Simulation summary

* LaAu5Zn [Pnma, No. 62]: r²SCAN net magnetic moment 0.00 μB per atom
* Ru2Ir2PtB5 [Imm2, No. 44]: r²SCAN net magnetic moment 0.00 μB per atom
* LaOsGe3 [I4mm, No. 107]: PBEsol net magnetic moment 0.00 μB per atom
* LiCuF4 [I4/mcm]: r2SCAN+U net magnetic moment 0.00 μB per atom
* AgInMo2O8 [P2/c]: HSE06 net magnetic moment 0.00 μB per atom
* ZnCoSi2O6 [C2/c, No. 15]: HSE06 (remark: the magnetic order is undecided) net magnetic moment 0.00 μB per atom
* La3Ti2N6 [I4/mmm]: r²SCAN net magnetic moment 0.00 μB per atom
* Hg3BeS4 [I-42m, No. 121]: PBEsol net magnetic moment 0.00 μB per atom
* Ca3Co16GaO32 [P1]: r2SCAN+U net magnetic moment 0.00 μB per atom
* Sr4Ti3Nb2O15 [R-3m, No. 166]: r²SCAN net magnetic moment 0.00 μB per atom
* AgZnGaSe3 [Cc, No. 9]: r²SCAN net magnetic moment 0.00 μB per atom
* Y27GeB53 [P-6m2]: r²SCAN net magnetic moment 0.00 μB per atom